DFT results

r2SCAN run on VMnIn (I4mm, No. 107) finished: volume per atom = 14.6 A^3/atom
r2SCAN+rVV10 run on Sc3AlC (P63/mmc) finished: volume per atom = 18.5 A^3/atom
PBEsol run on NaGeP (P3m1) finished: volume per atom = 21.5 A^3/atom
MS2 run on YRu2GeSi (I4mm, No. 107) finished: volume per atom = 16.9 A^3/atom